[r2SCAN+rVV10] vacuum-separated HfO2 (111) slab containing 5 cation layers and constructed from the monoclinic structure (space group P21/c), under -1.5% biaxial strain, clean surfaces (remark: the same calculation in HSE06 missed its lab check; the k-mesh can miss a band edge): E_vac − E_VBM(bulk) averaged over both surfaces = 7.54 eV
[one-shot HSE06 on r2SCAN+rVV10 orbitals and geometries] a free-standing (101) film of 4 cation layers cut from polar orthorhombic (Pca21) Hf0.5Zr0.5O2, polar axis c, Hf and Zr in alternate planes, with 1 × (OH⁻ added on the positive face and H⁺ added on the negative face) per 37 Å² cell (remark: not checked against measurements; sensitive to the arrangement of H; the k-mesh can miss a band edge): ionization energy (IE) of the surface toward which the polarization points = 6.84 eV, IP on the negative side of the polarization = 7.05 eV, E_vac − E_CBM at the positive polar face = 1.36 eV, electron affinity (negative polarization face) = 1.57 eV, calculated VBM–CBM gap (counting any surface states) = 5.47 eV
[HSE06 on r2SCAN+rVV10 geometries] vacuum-separated ZrO2 (-101) slab containing 8 cation layers and constructed from the monoclinic structure (space group P21/c), under +3% biaxial strain, clean surfaces (remark: not checked against measurements; the k-mesh can miss a band edge): mean ionization potential (IP) of the top and bottom surfaces = 7.20 eV, depth of the conduction band minimum below the vacuum level, averaged over both faces = 1.71 eV, calculated VBM–CBM gap (counting any surface states) = 5.49 eV